First-principles data

With WC, we obtain for trigonal SrInP (strontium indium phosphide) (P3m1) (remark: without LO-TO splitting) a highest Γ-point phonon frequency of 243 cm^-1.
Calculations on tetragonal NaIn3P2Te2 (P-4m2) (-1% isotropic strain within the (001) plane) with PBEsol (remark: without LO-TO splitting) yield a highest Γ-point phonon frequency of 310 cm^-1.
Calculations on rhombohedral ordered In0.2Ga0.8Sb (R3m) (under 1.5 GPa pressure) with r2SCAN (remark: without LO-TO splitting) yield a highest Γ-point phonon frequency of 230 cm^-1.
With r2SCAN, we obtain for tetragonal RbI2 (rubidium iodide) (I4/mmm) (remark: without LO-TO splitting) a highest Γ-point phonon frequency of 158 cm^-1.